Calculated properties

We ran transition-state theory on optB88-vdW//r2SCAN+rVV10 (no better than guessing on published processes) on the initial uptake of bis(cyclopentadienyl)dihydridomolybdenum with no inhibitor on amorphous WO3 (a proxy for native W oxide) versus amorphous SiO2 at OH surface densities of 4.1 and 4.1 nm⁻² respectively (precursor at 10 Pa) (remark: r2SCAN+rVV10 missed its lab check on sticking probabilities; first steps on ideal surfaces, not a film's selectivity; one patch of a glass that a learned potential made; the slab has a lower form; this approach missed its lab check on selectivity; uptake on SiO2 may be too high) and found that its decades of uptake selectivity, oxidised W over SiO2, at 350 °C is 1.0.